Computed values

Compound, Symmetry, Case, Theory, Remark, WF [eV]
BeHfSi, P63/mmc, "(11-20) surface, 3.7 Å film", GAM, -, 4.32
Al2InNi3, -, "film with its surfaces parallel to the (110) planes, ≈8-Å-thick layer with the outermost Al substituted by Ga, indices in the ordered crystal's lattice basis", DFT (LDA), -, 4.90
Ir2PdSi2(100), P4/mbm, film 10.5 angstroms in thickness, BLYP, -, 4.41
Ti6RuFe, -, "(100) film, about 11 Å thick ({110} on the underlying tetragonal axes), with Ni for the outermost Fe", AM05, -, 3.50
Ag4Au4Pt(110), I4/mmm, film 12.1 angstroms in thickness, DFT (PBEsol), -, 4.90
Al2CrIr(110), Fm-3m, film 6.4 angstroms in thickness, DFT (r2SCAN), -, 4.87
AgTe2Zn, -, "film with its surfaces parallel to the (110) planes, about 9 Å thick, with selenium in place of the outermost tellurium", SOGGA, "doubtful: the cells may differ in a second way, such as a distortion that only some of them made, so their differences needn't come from the stated change", 5.27
AsSbY2, -, "film with its surfaces parallel to the (11-20) planes, ≈8-Å-thick layer, indices in the ordered crystal's lattice basis", DFT (PBEsol), -, 3.83